DFT results

Task: estimate the GAM result for alpha-BaHfP₂O₈ (uniaxially strained by +1.5% along [001]).
Answer: average high-frequency dielectric constant 2.928 and long-wavelength index of refraction (isotropic average) 1.711

Task: estimate the MACE-MPA-0+D3(BJ) (machine-learned potential) result for Mg2Zn3Se3S2 (Cm).
Answer: volume per atom 22.7 Å³ per atom

Task: estimate the PET-OMat-S (machine-learned potential) result for ordered Ga₀.₅Al₀.₅P₀.₇₅Sb₀.₂₅ (C2) (remark: without LO-TO splitting).
Answer: highest optical phonon frequency at Γ 419 cm^-1

Task: estimate the MACE-MPA-0 (machine-learned potential) result for MgAuCu2 (I4/mmm).
Answer: volume per atom 14.9 Å³ per atom

Task: estimate the DFT-PBEsol result for Ti₃Ru₂In₃ (P6̄2m).
Answer: ΔH_f -0.35 eV/atom

Task: estimate the DFT-r2SCAN result for AgTlSe₂O₈ (C2/m) (remark: without LO-TO splitting).
Answer: highest optical phonon frequency at Γ 937 cm^-1

Task: estimate the rVV10 result for Se2F (C2/m).
Answer: bulk modulus B_0 49 GPa

Task: estimate the DFT-r2SCAN result for ZrSnO4 (Cmmm) (at 8 GPa) (remark: without LO-TO splitting).
Answer: highest optical phonon frequency at Γ 808 cm^-1

Q: What does MS2 give for BaAgAl2 (R-3m) (remark: doubtful: it includes the strain energy of another functional's geometry)?
A: The ΔH_f is -0.22 eV/atom.

Q: What does SevenNet-0 (machine-learned potential) give for Pb₂H₂O₂ClBr (P3m1)?
A: The frequency of the lowest Γ-point optical mode (negative values denote imaginary frequencies) is 26.39 cm^-1.

Task: estimate the DFT-r2SCAN result for La₂Fe₂Al₂C (C2/m) ((001)-plane biaxial strain: +0.8%).
Answer: frequency of the lowest Γ-point optical mode (negative values denote imaginary frequencies) 101.1 cm^-1

Q: What does DFT-PBEsol give for ScGa2AlN4 (P3m1) (-4.5% biaxial strain in the (0001) plane, other dimensions held)?
A: The calculated min. direct gap is 2.940 eV.